Calculated properties

When gaseous Rh(OOH)F5 is calculated with ωB97M-V//ωB97X-D3(BJ) (remark: spin-contaminated; a ground state's spin is unsure; a species has a lower, rearranged form), the energy of the quartet relative to the doublet is 1.6 kJ/mol.
We ran DD-r2SCAN on P on the O site (P<sub>O</sub>) in ZnO (spin magnetic moments of 1 and 0 μB in charge states +2 and +1, respectively) (remark: one charge is never the lowest (negative U); such values missed their lab check) and found that its vertical emission energy for radiative capture of an electron by the defect in charge state +2 is 0.81 eV, its vertical defect-to-conduction-band transition energy, initial charge +1 is 2.67 eV, its vertical emission energy for recombination of a valence band hole with the defect in charge state +1 is 0.68 eV and its optical ionization energy (vertical) for hole detrapping from charge +2 is 2.54 eV.